Simulation summary

Formula; Space group; Case; Theory; Remark; Result
Cr4AlTe8; F-43m; (001) surface, 5.5 Å film; DFT-r2SCAN; -; E_surf 0.3 J/m2
stannite Cu2ZnSiTe4; -; In replacing Si (In_Si), site fraction 1/4; MACE-MPA-0 (machine-learned potential); -; ΔE_sub -0.5 eV
Hg3SeTe2; No. 156; -; DFT-HSE06; -; theoretical gap between the highest occupied and lowest unoccupied levels 0.075 eV
Ca2Rh3P; No. 166; neutral Ca on the Rh site (Ca_Rh), relative to the pure elements, supercell of 24 atoms; WC; doubtful: it includes the strain energy of another functional's geometry; defect formation energy 1.8 eV
InCu3Ga4O8; Pmm2; -; TM; -; theoretical gap between the highest occupied and lowest unoccupied levels 0.000 eV
Au6Ag5Sn; -; slab cut parallel to the (010) plane, thickness ≈ 9 Å, indexed as {11-20} in the underlying hexagonal cell, Pd substituted for the outermost Ag; DFT (LDA); doubtful; mean density of states in a window of roughly ±0.2 eV centred on EF 0.367 states/eV per atom
Mg2TeO5; No. 15; -; PBEsol+D3; doubtful: it includes the strain energy of another functional's geometry; E_f -2.1 eV/atom
Y4S3O4; No. 38; F replacing O (F_O) (site 2 of 3), site fraction 1/12; DFT-PBEsol; doubtful; ΔE_sub 0.4 eV